Computed values

## the aqueous oxidation of the Si-C bond of Si(OH)3-CH2SiH3 (a cluster model of SiC or SiCO) by HO2⁻, 3 further explicit waters, etchant at 1 mol/L, multistep oxidation
LC-ωPBE-D3(BJ)/SMD//B3LYP-D4 results
remark: this method missed its lab check
Gibbs energy of the reactant complex relative to the separated reactants (25 °C): -10.3 kJ/mol
Gibbs energy of the first transition state relative to the separated reactants (Si-O forms, 25 °C): 37.2 kJ/mol
Gibbs energy of the intermediate relative to the separated reactants (adduct, 25 °C): 25.4 kJ/mol
Gibbs energy of the second transition state relative to the separated reactants (C-O forms, Si-C breaks, O-O breaks and H transfer, 25 °C): 144.7 kJ/mol
Gibbs energy of the product complex relative to the separated reactants (25 °C): -304.8 kJ/mol